DFT results

[Ni(NH₂OH)₂(H₂O)₄]2+ cation in aqueous media, octahedral, triplet, ligand bound by 2 amine N, protonated at O on N ×2; ligand, in any protonation state: hydroxylamine by B3LYP-D4/C-PCM with no outer waters -> maximum harmonic frequency ω_max 3825 cm^-1
bare Pt(111), surface Pt atom (bonded to 9 Pt, and to Mo of the adsorbate; 0.1 Å above the adsorbate-free surface's top heavy atom; one of 2 alike) beside the adsorbed product of the step MoO2Cl2 → MoOCl2* + O*, coverage 0.94 per nm² by r²SCAN+rVV10 (remark: the program warned about the relaxation's electronic state; the product may have lower forms) -> d_min(Pt–Pt) 2.70 Å, max. Pt-Pt bond distance 2.87 Å, Pt(surface)-Mo(adsorbate) bond distance 2.61 Å
rhombohedral YOF (R3̄m, no. 166), Mo_Y defect by HSE06 hybrid DFT (remark: less sure for a partly filled d or f shell; a charge may not be stable; the carriers may be the host's own; the host's gap may be too narrow) -> (2-/3-) defect level above the top of the valence band 6.61 eV, (2-/3-) defect level below the bottom of the conduction band 0.02 eV
alpha-Al2O3 (R-3c), interstitial O next to interstitial O, charge -2, atom: O with 1 O at 1.42 Å and 2 Al at 1.81 Å, part of the defect by r²SCAN ΔSCF (remark: such values missed their lab check) -> binding-energy shift of the O 1s photoemission peak from its position in the defect-free material 1.15 eV, O 1s initial-state CLS vs. defect-free bulk 1.31 eV, final-state contribution to the O 1s core-level shift relative to the perfect crystal -0.16 eV
amorphous In-Ga-Zn-O (In:Ga:Zn = 1:3:6), Zn atom (bonded to 4 O; 2.59 Å from the defect) at interstitial H (charge -1; as a hydroxyl; nearest metals Ga at 2.4 Å, Zn at 2.5 Å, Zn at 2.6 Å, Zn at 2.7 Å and Ga at 2.9 Å) by r2SCAN meta-GGA (remark: such values missed their lab check; a learned potential made the glass; metals trap two of the electrons, and in HSE06 such forms are almost never as stable as charge +1; includes a lasting rearrangement of the glass) -> ⁶⁷Zn quadrupolar coupling constant C_Q 17.5 MHz, asymmetry ηQ of the quadrupole coupling tensor 0.76
gaseous AlCl3(NH3), name: amminetrichloroaluminium by ωB97X-D3(BJ) -> centre-to-ligand Al–Cl distance 2.108 Å, Al–N distance 1.997 Å, ∠Cl–Al–Cl 116 degrees, Cl-Al-N bond angle 101 degrees
Al1 Ru1 (Pm3̄m, no. 221), Ruᵢ defect by PBEsol + transition-state theory with r²SCAN vibrations (remark: the same calculation in r2SCAN missed its lab check on diffusion in compounds; the barrier is too low for transition-state theory; uses lower magnetic states in which it wasn't relaxed) -> base-10 logarithm of the defect diffusivity in cm²/s at 300 °C -3.7
4H-SiC, Oᵢ-Fᵢ complex, 4H polytype, charge +1, Cs symmetry, local vibrational mode: the only one, mainly a stretch of C-O by HSE06 at r²SCAN's lattice -> harmonic frequency 1220 cm^-1